Simulation summary

r2SCAN+rVV10 run on initially unpassivated niobium (110) surface with hydrogen adsorbed to an areal density of 26.1 atoms/nm², surface area of 0.92 nm² per cell (remark: from a provisional projection) finished: average ICOHP of the H-Nb bonds for added H coordinated to 3 Nb = -1.70 eV, mean ICOBI per H–Nb bond, added H with 3 Nb neighbors = 0.25